First-principles data

F6HfSr (No. 225) (on the lattice of CaHfF6) was studied in PBEsol0+SOC, where its theoretical minimum vertical band gap equals 10.43 eV.
Within mTASK, Al3PSb2 (No. 156) (+1.6% uniaxial strain along [0001]) is found to have a theoretical Eg of 1.70 eV.
Within DFT-PBEsol, Hf3CN2 (Immm) is found to have a N(E) within ~0.2 eV of EF of 0.257 states/eV per atom, a modulus of rigidity (Hill average) of 187.3 GPa, a Young's modulus (Voigt–Reuss–Hill average) of 457.0 GPa, an isotropic Poisson ratio (VRH) of 0.220, a polycrystalline longitudinal sound velocity of 6.188 km s⁻¹ and an isotropic aggregate VS of 3.709 km s⁻¹.
HfPt2Ag (I4/mmm) was studied in HSEsol, where its atomic volume equals 16.1 Å3/atom.